{"compound": "Cd3ZnS3Se", "space_group": "Cm", "system": "Cu substituting for Zn, 1 in 4", "method": "HSE06", "remark": "doubtful", "total spin moment per cell [μB]": 0.000, "maximum spin magnetic moment on a single atom [μB]": 0.000}
{"compound": "Nb3Rh", "space_group": "P4/mmm", "system": "tungsten incorporated on the niobium sublattice (next to 8 Nb), site fraction 1/24", "method": "PBEsol", "mean density of states in a window of roughly ±0.4 eV centred on E_F [states/eV per atom]": 0.888}
{"compound": "Ba2LaO6Ru", "space_group": "R-3", "system": "selenium incorporated on the ruthenium sublattice, site fraction 1/4", "method": "TM", "remark": "not the ground state", "total spin moment per cell [μB]": 8, "maximum spin magnetic moment on a single atom [μB]": 1.819}
{"compound": "ScMnO3", "space_group": "P21/c", "system": "S substituting for O (site 1 of 3), 1 in 24", "method": "PBEsol", "remark": "not the ground state; doubtful", "calculated largest energy gap near the Fermi level [eV]": 0.482}
{"compound": "Sc8FeCu2", "space_group": "C2/m", "method": "r2SCAN+rVV10", "mean density of states in a window of roughly ±0.4 eV centred on E_F [states/eV per atom]": 0.691}
{"compound": "CdS2Sn2Te", "space_group": "Cmcm", "method": "LDA", "formation energy from the elements [eV/atom]": -0.5}
{"compound": "CdSe4TeZn4", "space_group": "C2", "method": "GLLB-SC", "calculated energy gap [eV]": 1.3}
{"compound": "C2SbSiTi4 (11-20)", "space_group": "P-6m2", "system": "film thickness 7.8 Å", "method": "PBEsol", "mean density of states in a window of roughly ±0.2 eV centred on E_F [states/eV per atom]": 0.518}
{"compound": "Al5GaN5P", "space_group": "Cm", "system": "neutral missing aluminum atom (site 2 of 5), 36-atom supercell, elemental reference states", "method": "PBEsol", "defect formation energy [eV]": 2.3}
{"compound": "ordered Sr0.2Ca0.8O (0 1 0)", "space_group": "C2/m", "system": "film thickness 6.8 Å", "method": "HSE06", "surface energy [J m⁻²]": 1.4}
{"compound": "orthorhombic barium titanate", "system": "cadmium incorporated on the titanium sublattice, site fraction 1/8", "method": "r²SCAN", "remark": "doubtful: the moment doesn't fit the electron count, so bands are partly filled on this k-mesh", "total spin moment per cell [μB]": 1.353, "maximum spin magnetic moment on a single atom [μB]": 0.161}
{"compound": "Y2AuZn7", "space_group": "C222", "system": "In substituting for Zn (site 2 of 5), 1 in 21", "method": "r²SCAN", "remark": "doubtful: the k-mesh, or the interpolation on it, may be too coarse", "unit cell dimension a [Å]": 5.774, "b-axis length [Å]": 5.789, "lattice parameter c [Å]": 10.93, "doped-site bond distance d_avg, averaged over the 8 nearest neighbours [Å]": 2.773}